Computed values

Compound & Symmetry & Method & net magnetic moment μ [μB per atom] \\
\hline
AlBaGeN$_{3}$ & Pmn2$_{1}$, #31 & HSE06 & 0.00 \\